DFT results

NaLiMgTe2 (sodium lithium magnesium telluride) in P3m1 by PBEsol → elastic Debye temperature 205.1 K
CsTl2BiF6 (cesium thallium bismuth fluoride) in R3 by HISS+SOC → mean electron mass 1.14 electron masses
AgAuCuTaTe4 in P222 by PBEsol → energy of formation -0.19 eV per atom
MgZn3Se4 (magnesium zinc selenide) in P-43m, lattice fixed to that of MgZn3S4 by r²SCAN+D4 (remark: without LO-TO splitting) → top optical phonon 381 cm⁻¹
CsNiH (cesium nickel hydride) in Cmcm by PBEsol → elastic Debye temperature 147.9 K
Bi3GaO (bismuth gallium oxide) in Pm-3m by PBEsol → lowest optical phonon at the zone centre (negative if imaginary) -38.99 cm⁻¹
CuGeTe in Pmn21, lattice fixed to that of PdGeTe by r²SCAN → calculated band gap 0.00 eV
LiNbOsPb in F-43m by HSE06 → calculated smallest direct gap 1.818 eV
In2Al3N3P2 in R3m by PET-OMAD-S (machine-learned potential) (remark: without LO-TO splitting) → top optical phonon 692 cm⁻¹
Na2TlCl3 in Immm by HSE06 → volume 27.0 Å³ per atom
PbCdSTe in P3m1 by PBEsol → hole mass (harmonic mean over directions) 0.395 m_e
PtSe in P42/mmc by LDA → density of states within about 0.4 eV of the Fermi level 0.329 states/eV per atom
VInO2 (vanadium indium oxide) in R-3m by r²SCAN → spin polarisation near the Fermi level 77.91 %, largest spin moment on one atom 1.551 μB
Nb2S (niobium sulfide) in P4/nmm by r²SCAN+rVV10 → density of states within about 0.2 eV of the Fermi level 0.618 states/eV per atom
Al2Ga2N3P in Cm by r²SCAN+D3(BJ)-ATM → volume 12.8 Å³ per atom
Pb5SSe3Te in I4mm, -1.5% strain applied along the [001] axis by HSE06 (remark: without LO-TO splitting) → top optical phonon 201 cm⁻¹